vacuum-separated Hf0.5Zr0.5O2 (111) slab containing 5 cation planes and constructed from the non-centrosymmetric orthorhombic structure (space group Pca2_1), clean slab, biaxial strain of +1.5%, polar axis along c, alternating Hf/Zr layers by r2SCAN+rVV10 (remark: not checked against measurements) => in-plane stress along the cell's 7.25 Å edge (of the equally strained bulk crystal, positive if tensile) 5.01 GPa, in-plane stress perpendicular to the cell's 7.25 Å edge (of the equally strained bulk crystal, positive if tensile) 5.42 GPa, in-plane shear stress magnitude along the cell's 7.25 Å edge (of the equally strained bulk crystal) 0.53 GPa